DFT results

r²SCAN on HSE06 geometries gives the lanthanum-yttrium pair (La_Zr–Y_Zr) in monoclinic ZrO2 (P2_1/c) (charge -1, spin 1/2, about C1 symmetry, nucleus: Zr with 7 O at 2.05 to 2.25 Å, 3.07 Å from the atom with the most spin) (remark: this charge is never the stable one) an e²qQ/h (⁹¹Zr) of -17.9 MHz and a spin density integrated over the atom's Voronoi cell of -0.005 electrons.